crystal, symmetry, case, functional, remark, result
PtS2Cl2, #12, "two-dimensional structure, 1 layer", HSE06+D3, -, electron affinity χ 5.99 eV
Nb11Mo, #65, -, HSE03, -, density of states within about 0.4 eV of the Fermi energy 1.194 states/eV per atom
beta2-Na2ThF6 (10-10) surface, -, 5.2 Å film, HISS, -, ionisation energy 9.93 eV
Sr2In3Bi2 (110) surface, #12, 9.5 Å film, HSE12+SOC, -, workfunction 3.17 eV
Cd5Zn3S8, P3m1, -, hybrid DFT (HSE06), -, calculated width of the largest electronic gap close to E_F 2.287 eV; calculated HOMO-LUMO gap 2.287 eV
NbRh (101) surface, #123, 4.6 Å film, WC, "doubtful: the cells may differ in a second way, such as a distortion that only some of them made, so their differences needn't come from the stated change", density of states within about 0.2 eV of the Fermi energy 1.284 states/eV per atom
indium monoantimonide-IV, #63, "nickel substituting for indium (Ni_In) (site 1 of 2), 1 in 12", DFT (r2SCAN), "doubtful: the cells may differ in a second way, such as a distortion that only some of them made, so their differences needn't come from the stated change", density of states within about 0.4 eV of the Fermi energy 0.379 states/eV per atom
WV2IrO8, Imm2, "Sc substituting for V (site 2 of 2), 1 in 6", DFT (r2SCAN), -, density of states within about 0.4 eV of the Fermi energy 0.206 states/eV per atom; spin polarisation near the Fermi level 76.49 %; net spin magnetic moment per cell 7 Bohr magnetons; highest spin moment of any atom 1.446 Bohr magnetons
Ir3Co (11-20) surface, #166, 6.7 Å film, DFT (PBEsol), -, surface energy γ 3.21 J m⁻²
Hg2Zn2S3Se, Cm, "(010) surface, 10.0 Å film", hybrid DFT (HSE06), -, surface energy γ 0.24 J m⁻²
Mg6SSe5 (010) surface, #12, 11.5 Å film, MACE-MPA-0 (machine-learned potential), -, surface energy γ 0.53 J m⁻²
PdNiF6 (11-20) surface, #148, 7.4 Å film, PBEsol+U, -, electron affinity χ 7.41 eV
In2Al4As3Sb3, P3m1, "Sn substituting for Sb (site 3 of 3), 1 in 12", DFT (r2SCAN), "doubtful: the moment doesn't fit the electron count, so bands are partly filled on this k-mesh", calculated HOMO-LUMO gap 0.000 eV
TlAlPo2, I4/mcm, "(101) surface, 5.4 Å film", mTASK, -, electron affinity χ 2.42 eV
TaNb3As2P2, #8, -, DFT (r2SCAN), -, average volume per atom 16.7 Å3/atom
Fe3Ni3Pt, #107, -, DFT (PBEsol), -, net spin moment 1.47 μB per atom
Ta5B2P, #69, "neutral missing tantalum atom (v_Ta) (9-fold site), 32-atom cell", hybrid DFT (HSE06), -, density of states within about 0.4 eV of the Fermi energy 0.243 states/eV per atom
europium dicarbide (100) surface, #139, 5.7 Å film, DFT (r2SCAN), -, workfunction 3.07 eV
Co6AlGe, P4/mmm, "neutral Co vacancy (site 3 of 3), 32-atom cell", DFT (PBEsol), -, mean radial displacement of the defect's first coordination shell (positive outward) -0.135 Å; maximum host-atom displacement Δr_max 0.199 Å
LaRh2Zn5, Immm, "(010) surface, 3.7 Å film", HSEsol, doubtful: it includes the strain energy of another functional's geometry, surface energy γ 1.15 J m⁻²
SrPtPd2As, C2/m, "Y substituting for Sr, 1 in 6", DFT (PBEsol), -, density of states within about 0.4 eV of the Fermi energy 0.456 states/eV per atom
Au2CuZn4, #166, -, DFT (PBEsol), without LO-TO splitting, top zone-centre optical mode 187 cm^-1
Rb2AcLaS4, #10, "arsenic substituting for sulfur (As_S) (next to 2 Ac, 1 La and 3 Rb), 1 in 16", DFT (PBEsol), -, net spin magnetic moment per cell 1 Bohr magnetons; highest spin moment of any atom 0.544 Bohr magnetons
CoPt2Ni3, P3m1, -, PBEsol+DMFT, -, calculated energy gap 0.00 eV
ScHf2B6, P-31m, "W substituting for Hf, 1 in 12", DFT (r2SCAN), -, density of states within about 0.4 eV of the Fermi energy 0.126 states/eV per atom
TiPt2Al4, R-3m, "(0001) surface, 13.8 Å film", MVS, -, net spin moment 0.13 μB per atom
Pt3Pd (0001) surface, #194, 7.0 Å film, v2-sregTM, -, workfunction 5.77 eV
SrAuP (100) surface, #109, 8.5 Å film, DFT (r2SCAN), -, workfunction 3.23 eV
ScCoCuIn (110) surface, #216, 8.8 Å film, hybrid DFT (HSE06), doubtful: it includes the strain energy of another functional's geometry, surface energy γ 1.63 J m⁻²
Hf2ZrNbN4, I-4m2, "(100) surface, 11.2 Å film", DFT (PBEsol), -, surface energy γ 1.58 J m⁻²
YLuO3, #148, "titanium substituting for yttrium (Ti_Y), 1 in 6", DD-r²SCANH, -, calculated HOMO-LUMO gap 4.081 eV; net spin magnetic moment per cell 1 Bohr magnetons; highest spin moment of any atom 0.783 Bohr magnetons
In2SSe2, #12, "two-dimensional structure, 1 layer", DFT (LDA), -, hole eff. mass (directional harmonic avg.) 0.315 m0